DFT results

3C-carborundum (space group F-43m), lanthanum dopant on a carbon site, relaxed off-site La configuration, +3 charge state; DFT (r2SCAN); displacement of La from the lattice site: 0.90 Å